hexagonal TaSi<sub>2</sub> (space group P6<sub>2</sub>22, No. 180), oxygen in an interstitial position, ground-state site, O source gas: O<sub>2</sub>
functional: RPBE on rescaled r²SCAN geometries
remark: not checked against measurements
solution energy (without zero-point energy): 0.40 eV
solution energy (with zero-point energy from r2SCAN): 0.44 eV

orthorhombic TiSi<sub>2</sub> (space group Cmcm, No. 63), ruthenium at the silicon position, most favorable crystallographically distinct site, rich conditions limited only by the pure elements or spontaneous vacancies, no other intermetallics or compounds included
functional: r²SCAN
remark: not checked against measurements
solution energy (Ti-rich, Ru from bulk Ru): -0.73 eV
solution energy (Si-rich, Ru from bulk Ru): -0.02 eV

NbAl3 (space group I4/mmm), Be on Nb's site
functional: PBEsol on r²SCAN geometries
remark: not checked against measurements
solution energy (against bulk Be and bulk Nb): 3.57 eV

cubic NbC (space group Fm-3m, No. 225), beryllium at the carbon position
functional: r²SCAN
remark: not checked against measurements
solution energy (against bulk Be and diamond): 1.70 eV

Nb4N3 (space group I4/mmm), F trapped at a vacancy of Nb, the lowest of the inequivalent Nb sites, F next to 5 Nb and 12 N, including the vacancy's formation, F taken from HF with release of H2, removed Nb referred to the pure element
functional: r²SCAN
remark: not checked against measurements
solution energy (without zero-point energy): 1.23 eV
solution energy (with zero-point energy): 1.16 eV

cubic Pt (space group Fm-3m, No. 225), He bound to a monovacancy, He coordination: 12 Pt, includes vacancy creation, reference state: gaseous He
functional: PBEsol on rescaled r²SCAN geometries
remark: not checked against measurements; run without spin, though r2SCAN would give the crystal moments
solution energy (without zero-point energy): 2.05 eV
solution energy (with zero-point energy from r2SCAN): 2.14 eV

interstitial K in amorphous Zr<sub>41</sub>Si<sub>11</sub>N<sub>48</sub>, atom relaxed after insertion at the largest voids, unweighted mean over sites
functional: PBEsol on r²SCAN geometries
remark: not checked against measurements; a learned potential made the glass
solution energy (against bulk K): 0.62 eV

tetragonal AlTiN<sub>2</sub> (space group I4<sub>1</sub>/amd, No. 141), iron at the titanium position, ordered alloy
functional: optB86b-vdW on r²SCAN geometries
remark: not checked against measurements
solution energy (against bulk Fe and bulk Ti): 3.59 eV

interstitial Ge in amorphous Si<sub>4</sub>O<sub>5</sub>N<sub>2</sub>, q = +1, E<sub>F</sub> = E<sub>g</sub>/2 above the VBM, average of the lowest-energy sites of all cells
functional: r²SCAN
remark: not checked against measurements; a learned potential made the glass; charge or spin leaves the guest in some cells
solution energy (against bulk Ge): 1.99 eV
solution energy (against a free Ge atom): -1.88 eV

amorphous SiO<sub>2</sub> network averaging 1/6 OH group per Si atom (model stoichiometry Si<sub>36</sub>O<sub>75</sub>H<sub>6</sub>), one Cl2 molecule, lowest-energy solute site in one amorphous cell, centred 3.11 Å from the nearest atom of the solute-free host, minimum solute–host separation r(Cl–O) = 2.66 Å
functional: rev-vdW-DF2 on r²SCAN+rVV10 geometries
remark: not checked against measurements; the glass is a bond-switching model
solution energy (from the free gas, negative if bound): -0.49 eV

an extra Au atom in amorphous MoN, relaxed from the largest voids, mean over sites
functional: r²SCAN
remark: not checked against measurements; a learned potential made the glass
solution energy (against bulk Au): 1.78 eV

hexagonal HfB<sub>2</sub> (space group P6/mmm, No. 191), osmium in an interstitial position
functional: r²SCAN
remark: not checked against measurements; may not be converged with the cell's size; it pushes an atom of B off its site
solution energy (against bulk Os): 10.26 eV